Calculated properties

polar orthorhombic (Pca21) HfO2 with Ca on 3.12% of the cation sites and W on 3.12% of the cation sites, 0 GPa, Hf30CaWO64 quasirandom supercell, single configuration by r2SCAN+rVV10 (remark: not checked against measurements) => Hill-averaged bulk modulus 216 GPa, modulus of rigidity (Hill average) 115 GPa
polar orthorhombic (Pca21) HfO2 with Ba on 3.12% of the cation sites and Mo on 3.12% of the cation sites, 0 GPa, Hf30BaMoO64 quasirandom supercell, single configuration by r²SCAN (remark: not checked against measurements; uncertain, as one strain is very soft) => Hill-averaged bulk modulus 178 GPa, modulus of rigidity (Hill average) 101 GPa